Computed values

rVV10 gives C22H8NiO6S12 [P21/c] (remark: doubtful: the result may have an error that comes from the set-up or the analysis) a mean electron mass of 2.08 electron masses.
r2SCAN predicts that TaF5 [P4/n] has a mean electron mass of 2.36 electron masses.
PBEsol predicts that post-perovskite magnesium metagermanate [Cmcm] ((001)-plane biaxial strain: +1%) has a mean electron mass of 0.27 electron masses.
rSCAN gives CsAu (cesium auride) [Pm-3m] (at 8 gigapascals) (remark: doubtful) a mean electron mass of 0.18 electron masses.